a C vacancy near the interface of SiO2 on the polar faces of 4H-SiC (model 3) (3.2 Å into the 4H-SiC from interface 2, the C face, (000-1), of 4H-SiC against SiO2, at a site bonded to 4 Si) was studied in DFT-HSE06 (remark: one site in one model; this method missed its lab check), where its isotropic HFCC (29Si) of the atom with the largest spin population, charge state +1 equals -119.3 MHz. Within DFT-HSE06, V_Si near the interface of HfO₂/SiO₂ on Si(001) (at a depth of 7.2 Å in the Si from interface 1, between its upper (001) surface and SiO₂, site bound to 4 Si) (remark: one site in one model; this method missed its lab check) is found to have an isotropic HFCC (29Si) of the atom with the largest spin population, charge state +1 of -297.5 MHz. Within DFT-HSE06, a V_Si–H complex near the interface of Si₄O₅N₂ on Si(001) (1.0 Å from interface 1 on the Si side) (remark: one site in one model; the defect moves or rebonds away from this site; this method missed its lab check) is found to have an isotropic HFCC (29Si) of the atom with the largest spin population, charge state 0 of -262.8 MHz.